DFT results

Calculations on rhombohedral C$_6$HfSi$_5$ in R3 ((0001) in-plane biaxial strain of +3%) with r²SCAN yield a volume of 12 Å³ per atom. With DFT-LDA, we obtain for trigonal Al$_2$C$_2$Ca in P$\bar{3}$m1 (pressurized to 2 GPa) a volume of 12 Å³ per atom. Calculations on BSi2As in I-42d with r²SCAN yield a volume of 16 Å³ per atom. With r²SCAN, we obtain for In2B2N2SbAs in Cm a volume of 16 Å³ per atom.